Compound & Space group & System & Functional & Strain-induced change in total energy [meV atom⁻¹] & Applied uniaxial stress (σ > 0 for tension) [GPa] \\
\hline
GeSiCSn & Pmn21 & -1% uniaxial strain along [001] & MACE-MPA-0 (machine-learned potential) & 0.408 & -0.685 \\